Simulation summary

## β′-MoO3 (P21/c), (001) surface
r²SCAN+U results
remark: may be polar
surface energy: 1.52 J/m2

## monoclinic caesium trifluoromethoxide (P21/c), (011) slab
r²SCAN+rVV10 results
surface energy: 0.23 J/m2

## Hf2GaC (P63/mmc), (10-11) surface
r²SCAN+rVV10 results
surface energy: 2.44 J/m2

## CaGe4O9 (P321), (10-10) surface
r2SCAN meta-GGA results
remark: perhaps lowered by a distortion
surface energy: 1.00 J/m2